DFT results

Compound  Space group  System  Method  Remark  Result
Hf2InC MAX phase  P63/mmc  r2SCAN structure  DFT (PBEsol)  -  Sharvin conductance per unit area through the (0001) plane 0.150 ×10¹⁵ S/m²; Sharvin conductance per unit area through the (10-10) plane 0.438 ×10¹⁵ S/m²; Sharvin conductance per unit area through the (11-20) plane 0.415 ×10¹⁵ S/m²; Sharvin conductance per unit area through the (10-11) plane 0.434 ×10¹⁵ S/m²
gas-phase dissociation SiPh⁻ → Si⁻ + Ph  -  -  ωB97M-V//ωB97X-D3(BJ)  not checked against measurements  dissociation energy at 0 K 3.42 eV
IrAl  Pm-3m  free-standing 4.02 nm thick (110) film, 19 atomic layers  RPBE on rescaled r²SCAN geometries  this method missed its lab check on elements' work functions  WF 4.91 eV
a regular Hf-O bond near the interface of HfO2 on Si(001)  -  1.7 Å into the amorphous HfO2 from interface 1, the upper (001) face of Si against HfO2, total charge 0, reaction: among the atoms of Hf-O + H2, a step that breaks Si-O and H-H and forms Si-H, O-Hf and O-H  r2SCAN meta-GGA  one path at one site in one model; a more direct path may be much lower; an end point may not be fully relaxed; more than one step, with one saddle converged; the path dips below its start; only H's modes are counted, with one too many at the saddle; not checked against measurements  ZPE correction to the forward barrier (H) 0.109 eV; ΔZPE of the forward barrier for D 0.077 eV; ΔZPE of the reverse barrier with hydrogen -0.013 eV; ZPVE correction to the reverse reaction barrier with D -0.009 eV; ΔE$_{ZPE}$ (reaction, H) 0.121 eV; zero-point vibrational energy (ZPVE) correction to the energy of reaction, deuterium case 0.086 eV
symmetric Σ59 [1-10] (553) tilt grain boundary of fcc-Au  -  -  DFT (PBEsol)  not checked against measurements  interfacial work of separation 1.67 J/m²
chromium-doped tetragonal HfO$_2$ (space group P42/nmc) with Cr on 6.25% of its cation sites and compensating vacancies on 1.56% of its O sites  -  stress-free, one quasi-random Hf30Cr2O63 cell  r²SCAN+rVV10  the tetragonal cell is distorted, and is tetragonal only on average  mean Born dynamical charge of Cr 3.27 e; mean Born dynamical charge of Hf 5.19 e; mean Born dynamical charge of O -2.57 e
gaseous RuOBr  -  name: bromooxoruthenium  ωB97X-D3(BJ)  a ground state's spin is unsure  Hirshfeld atomic charge of Ru 0.55 e; Hirshfeld atomic charge of O -0.31 e; Hirshfeld atomic charge of Br -0.24 e; net Hirshfeld spin population at the Ru site 2.38; net Hirshfeld spin population at the O site 0.53; net Hirshfeld spin population at the Br site 0.09
bare NiAl(110) surface  -  surface Al atom (bonded to 8 Ni and 6 Al; 2.1 Å below the surface's top heavy atom; one of 8 alike)  r²SCAN+rVV10  -  length of the shortest aluminum–nickel bond 2.38 angstrom; maximum bond distance r$_{max}$(Al–Ni) 2.47 angstrom; shortest Al–Al bond length 2.85 angstrom; d$_{max}$(Al–Al) 2.91 angstrom
reaction Ir(CH$_2$CHCH$_2$)(CO)$_3$* + O* → Ir(CH$_2$CCH$_2$)(CO)$_3$* + OH* on the Ir(111) surface  -  -  harmonic transition-state theory on r²SCAN+rVV10//rev-vdW-DF2  the same calculation in rev-vdW-DF2 missed its lab check on barriers; a bond is so stretched that an adsorbate may be little more than its pieces; a ligand is bound by another atom than usual; the barrier may be far too high, as the path may not begin at the reactant's lowest pose  log10(k$_f$/s⁻¹) at 200 °C, per site at unit coverages -2.2; log10(k$_f$/s⁻¹) at 300 °C, per site at unit coverages 0.5; log10(k$_f$/s⁻¹) at 400 °C, per site at unit coverages 2.4
bare C54-phase TiSi$_2$(001)  -  reaction [C5H4N]* + Hf(NMe2)4 → NMe2* + [C5H4N]Hf(NMe2)3* (Hf(NMe2)4 = tetrakis(dimethylamido)hafnium) at a full inhibitor layer of pyridine (bound by pyridine → C5H4N* + H*; 3.8 per nm²), 1.57 nm² cell, gas at 10 Pa  transition-state theory on rev-vdW-DF2//r²SCAN+rVV10  not checked against measurements; from a constrained structure, not a true saddle; the slab has a lower form; with estimated vibrations  lg(k/s⁻¹) for the reaction starting from the adsorbed state, 250 °C -25.8
CH$_3$(ads) on Ru(10-15)  -  -  detailed balance with unit sticking on r²SCAN+rVV10//rev-vdW-DF2  the same calculation in rev-vdW-DF2 missed its lab check on binding energies  log10 k$_{des}$(200 °C) in s⁻¹ -10.7; log10 k$_{des}$(300 °C) in s⁻¹ -6.0; log10 k$_{des}$(400 °C) in s⁻¹ -2.8
an isolated pair of neutral Sr and I atoms  -  lowest electronic state found, head-on collision, by centre-of-mass energy  scalar-relativistic Hartree-Fock  not checked against measurements  turning-point distance for a collision energy of 1 eV 2.295 angstrom; turning-point distance for a collision energy of 3 eV 2.185 angstrom; turning-point distance for a collision energy of 10 eV 1.956 angstrom; turning-point distance for a collision energy of 30 eV 1.653 angstrom; turning-point distance for a collision energy of 100 eV 1.278 angstrom; turning-point distance for a collision energy of 300 eV 0.970 angstrom
InGaZnO$_4$ (amorphous)  -  Ga atom (neighbours O at 1.80, 1.85 and 1.90 Å; H at 1.60 Å; nearest metal In at 2.95 Å; 1.6 Å from the defect) at an O vacancy holding one H (charge -1; as H on metal; the missing O was bonded to 2 In and 1 Ga; nearest metals Ga at 2.1 Å, Ga at 2.3 Å, In at 2.6 Å, In at 2.8 Å and In at 3.5 Å)  HSE06 ΔSCF on r²SCAN geometries  not checked against measurements; a learned potential made the glass; it may ionize in a larger cell; metals trap two of the electrons, and in HSE06 such forms are almost never as stable as charge +1; without the cell's charged background, about 0.2 eV higher per unit of positive charge  gallium 2p core-level binding energy minus its mean value in the film without defects -0.24 eV
surface reaction CH$_3$C(CH$_3$)NH$_2$_ads → CH$_3$C(CH$_2$)NH$_2$_ads + H_ads on single-crystal Rh(111)  -  -  r²SCAN+rVV10//rev-vdW-DF2  the same calculation in rev-vdW-DF2 missed its lab check; the slab's lower magnetic state isn't used  E$_a$ from the adsorbed reactant 0.56 eV
a free-standing (010) film of 6 cation layers cut from monoclinic (P21/c) HfO2  -  at +3% biaxial strain, bare  HSE06 on r²SCAN+rVV10 geometries  not checked against measurements  surface formation energy (mean of both faces, relative to the equally strained crystal) 1.7 J/m²; E$_{rel}$ (ref. bulk m-phase, P21/c, at zero strain) 521.2 meV per cation; ΔE$_{bulk}$ of the parent crystal at the same strain vs. the strain-free m-phase (P21/c) 40.5 meV per cation; size of the vacuum-level shift from one face to the other 0.00 eV
4-layer stack of BN in Ab Ba Ab Ba stacking  -  sites lettered from the bottom, anions in capitals  rev-vdW-DF2  not checked against measurements  interlayer distance between the facing atomic planes of layers 1 and 2 from the bottom 3.284 angstrom; interlayer distance between the facing atomic planes of layers 2 and 3 from the bottom 3.272 angstrom; interlayer distance between the facing atomic planes of layers 3 and 4 from the bottom 3.284 angstrom